According to rev-vdW-DF2, the reaction HI* → H* + I* on Al/Ni-terminated NiAl(110) precovered with 4.3 I per nm² (supercell area of 0.94 nm²) has a TS I···H distance (bond cleavage) of 1.95 Å, a magnitude of the imaginary vibrational wavenumber at the saddle point, slab kept rigid of 7 cm-1, a net Bader charge on the adsorbate in the activated complex of -0.33 e and a zero-point energy correction to the forward activation energy of -0.06 eV.